We ran r²SCAN-L on In$_2$GaBSb$_2$P$_2$ in No. 25 and found that its mean atomic volume is 24.5 Å³/atom.
When CdTiSO6 in P312 is calculated with LDA, the calculated minimum direct energy gap is 2.306 eV.
We ran r²SCAN+SOC on BaZnSnSi$_2$ in No. 119 and found that its mean atomic volume is 23.5 Å³/atom.
We ran HISS on ZrVS$_4$ in No. 10 and found that its magnetic moment is 0.17 μB/atom.
We ran HSE06 on YSc$_3$In$_2$N$_6$ in No. 156 (+1.5% biaxial strain in the (10-10) plane) (remark: without LO-TO splitting) and found that its highest-frequency Γ mode without LO–TO splitting is 641 cm-1.
When chalcopyrite CuGaSe2 in I-42d (+2.25% biaxial strain in the (110) plane, other dimensions held) is calculated with PET-OMat-S+D3(BJ) (machine-learned potential), the energy difference ΔE with respect to the unstrained lattice is 10.48 meV/atom and the average in-plane stress (σ$_{xx}$ + σ$_{yy}$)/2 (tensile > 0) is 3.259 GPa.
When cadmium aluminate in No. 62 is calculated with r²SCAN+D3(BJ), the m$_e$* is 0.35 mₑ.
We ran r²SCAN on GaBP$_2$ in No. 115 and found that its heat of formation is -0.27 eV per atom.
We ran r²SCAN on MoFe5 in C2/m (remark: doubtful) and found that its mean atomic volume is 12.2 Å³/atom.
We ran PBEsol on Ba$_2$ZrPdO$_6$ in No. 225 and found that its heat of formation is -2.47 eV per atom.
We ran LDA on Sr$_2$IrH$_5$ in No. 107 (+1.2% uniaxial strain along [001]) (remark: without LO-TO splitting) and found that its highest-frequency Γ mode without LO–TO splitting is 1975 cm-1.
We ran LDA on Ag$_3$CoAl$_4$ in No. 123 and found that its D(E) averaged from about 0.2 eV below to about 0.2 eV above E$_F$ is 0.442 states/eV per atom, its spin polarization ratio near the Fermi energy is -10.03 % and its largest single-site spin moment (m$_{max}$) is 0.213 μ_B.
When InGaAlVAs$_4$ in No. 6 (+0.8% uniaxial strain along [100]) is calculated with LDA, the largest single-site spin moment (m$_{max}$) is 2.236 μ_B.
When V2TaSn in Cmcm is calculated with HISS, the mean atomic volume is 16.0 Å³/atom.
We ran PBEsol on Ba$_4$N$_2$HI in No. 166 and found that its m$_e$* is 0.71 mₑ.
We ran PET-OMAD-S (machine-learned potential) on CaSrAgGa in F-43m and found that its mean atomic volume is 26.2 Å³/atom.
We ran PBEsol on AlAu in No. 187 (3 + 3 superlattice) and found that its mean atomic volume is 16.7 Å³/atom.
When HfZrZn$_2$ in No. 123 is calculated with PET-OMAD-S (machine-learned potential), the K$_0$ is 115 GPa.
We ran HISS+SOC on In$_3$GaAsPSb$_2$ in No. 8 and found that its m$_e$* is 0.05 mₑ.
We ran r²SCAN+rVV10+SOC on CaPdGa$_6$ in No. 123 and found that its heat of formation is -0.46 eV per atom.
When B3N2P in I-4m2 is calculated with LDA, the stiffness matrix element C33 is 590.1 GPa, the stiffness matrix element C44 is 307.6 GPa, the Poisson's ratio ν$_H$ in the Hill approximation is 0.139, the Vickers hardness (empirical model) is 40.23 GPa, the polycrystalline longitudinal sound velocity is 13.68 km s⁻¹ and the transverse elastic wave velocity in the polycrystal is 8.854 km s⁻¹.
When CaZn$_2$GaSi in No. 107 (on the lattice of SrZn2GaSi) is calculated with PBEsol, the average nearest-neighbor distance ⟨d$_{NN}$⟩ is 2.631 Å and the average Ca-site bond length (16 nearest neighbors) is 3.307 Å.
When Sr$_3$Sc$_2$O$_6$ in No. 139 (+2.4% biaxial strain in the (001) plane, other dimensions held) is calculated with r²SCAN+rVV10, the calculated minimum direct energy gap is 3.017 eV.
When Ga$_2$ZnGeO$_6$ in No. 146 is calculated with PBEsol, the K$_0$ is 205 GPa.